Cs2La2SSe3 (space group P3m1); PBEsol+D3(BJ); E_f -1.97 eV per atom
O2Si (space group P6322), -0.8% strain applied along the [11-20] axis; HSE (remark: doubtful); harmonic average of the effective mass of holes over crystal directions 1.603 m₀